Simulation summary

Formula & Case & Theory & Remark & Result \\
\hline
interstitial H in amorphous In-Ga oxide (In:Ga = 2:1) & 180-atom sample no. 3 & HSE06 & a learned potential made the glass; the activation energy is too high, to judge by measurements & effective long-range hopping barrier with the deepest site as energy zero, charge +1 1.53 eV \\
interstitial H in amorphous Ga-Zn oxide (Ga:Zn = 5:1) & mean over samples & HSE06 (relaxed in HSE06) & a learned potential made the glass; the activation energy is too high, to judge by measurements & effective long-range hopping barrier with the deepest site as energy zero, charge +1 1.40 eV \\
hydrogen interstitial defect in a-In-Zn-O, In/Zn = 1/2 & structure 5, 156 atoms per cell & DD-PBE0 & a learned potential made the glass; the activation energy is too high, to judge by measurements & effective long-range hopping barrier with the deepest site as energy zero, charge +1 1.34 eV \\
O vacancy in amorphous In–Ga–Zn–O with a cation ratio In:Ga:Zn of 3:1:2 & structure 5, 168 atoms per cell & HSE06 (relaxed in HSE06) & a learned potential made the glass; not checked against measurements; the highest saddle's energy is only estimated & effective long-range hopping barrier with the deepest site as energy zero, charge +2 1.23 eV \\
V_O defect in amorphous Ga$_2$O$_3$ & structure 7, 180 atoms per cell & HSE06 & a learned potential made the glass; not checked against measurements; corrected for the glass's own relaxation & effective long-range hopping barrier with the deepest site as energy zero, charge +2 1.64 eV \\
hydrogen interstitial defect in amorphous In-Ga-Zn oxide of metal composition In:Ga:Zn = 3:2:1 & structure 3, 174 atoms per cell & HISS & a learned potential made the glass; the activation energy is too high, to judge by measurements & effective long-range hopping barrier with the deepest site as energy zero, charge +1 1.56 eV \\
oxygen vacancy (V_O) in amorphous gallium zinc oxide with Ga:Zn = 1:2 & structure 2, 156 atoms per cell & HSE06 & a learned potential made the glass; not checked against measurements; corrected for the glass's own relaxation & effective long-range hopping barrier with the deepest site as energy zero, charge +2 1.80 eV \\
vacant O site in low-density amorphous InGaZnO$_4$ (mass density 5.24 g/cm³) & structure 3, 168 atoms per cell & HSE06 (relaxed in HSE06) & a learned potential made the glass; not checked against measurements; corrected for the glass's own relaxation & effective long-range hopping barrier with the deepest site as energy zero, charge +2 1.79 eV \\